Computed values

Compound & Space group & System & Theory & Result \\
\hline
Co2NiPdZr2 & C2/m, No. 12 & - & HSE & average DOS within approximately ±0.2 eV of the Fermi level 0.735 states/eV per atom \\
Ru5Ge & P-3m1 & - & GGA-PBEsol & average DOS within approximately ±0.2 eV of the Fermi level 1.159 states/eV per atom \\
WTiCN & R3m & at 7.5 GPa & r²SCAN+SOC & average DOS within approximately ±0.2 eV of the Fermi level 0.312 states/eV per atom \\
CaRhSi3 & I4mm, No. 107 & - & GGA-PBEsol & average DOS within approximately ±0.2 eV of the Fermi level 0.375 states/eV per atom; Hill-averaged shear modulus GH 41.83 GPa; Hill Young's modulus EH 111.6 GPa; C11 143.6 GPa; C12 85.09 GPa; C13 93.12 GPa \\